Calculated properties

* Ir-Ni-Cu-Al compound IrNiCu2Al4 (space group Cmm2): AM05 near-Fermi-level density of states (DOS, window half-width ≈ 0.4 eV) 0.287 states/eV per atom